Task: estimate the r2SCAN+rVV10 result for a surface In atom (bonded to 3 P, and to O of the adsorbate; 2.3 Å below the adsorbate-free surface's top heavy atom; one of 2 alike) beside reacted O3 (split into 3 × O (on In and P)) on bare, unpassivated (110) InP (adsorption density 0.68 nm⁻²) (remark: other products may be lower).
Answer: shortest bond length In-P 2.53 Å, longest bond length In-P 2.54 Å and bond length In-O (to the adsorbate) 2.11 Å